Computed values

InGaAlN₃ (#156), (0001)-plane biaxial strain: +2.25% by HSE06@PBE => calculated lowest direct bandgap 1.673 eV
GeSi3O8 (C2) by HSE03 => calculated lowest direct bandgap 6.106 eV
wurtzite ZnS (P63mc) by GW (G0W0@PBE) => calculated lowest direct bandgap 3.164 eV; vs experimental value: band gap 3.89 eV (2H)
ordered SnS₁.₇₅Se₀.₂₅ (#160), uniaxial strain ε = +2.4% along [112̄0] by PW91 => calculated lowest direct bandgap 0.840 eV
In₂GaAlAs₄ (#6), (100)-plane biaxial strain: -3% by HSE => calculated lowest direct bandgap 0.714 eV
ScInGa₂O₆ (#146), (0001)-plane biaxial strain: -1.5% by PBE0 => calculated lowest direct bandgap 5.549 eV
spinel ZnGa₂O₄, uniaxial strain ε = +2% along [111] by PBEsol+D3(BJ) => calculated lowest direct bandgap 2.630 eV
rock-salt CsBr (Fm-3m), -4.5% biaxial strain in the (001) plane, other dimensions held by GGA-PBE => calculated lowest direct bandgap 4.468 eV; vs experimental value: unstrained CsBr (Pm-3m): band gap 7.5 eV (mean value)